Crystal	Functional	Thermal trap depth (1st electron) [eV]	Vertical excitation energy of the first trapped electron to the conduction band edge [eV]	Correlation energy (U) [eV]	Binding energy E_bind [eV]
threefold-coordinated oxygen vacancy adjacent to La and Sr in polar HfO2 at Δμ(O) = −2 eV	our DFT code (r2SCAN, Freysoldt)	1.30	2.14	1.09	2.86
VO3 (threefold site) adjacent to Sc in ZrO2 with Δμ(O) = −4.5 eV	VASP (HSE06 single points, Freysoldt)	1.35	2.37	0.598	0.784